Q: What does r²SCAN give for a neutral Te interstitial (Teᵢ) in Ni₂Y₅Te in Fmmm, No. 69 (32-atom supercell)?
A: The maximum change in position of a host atom is 2.393 Å.

Q: What does vdW-DF-C09 give for the (010) surface of Mg2Nb2O7 in C2/m (8.7 Å film)?
A: The theoretical electronic band gap is 3.73 eV.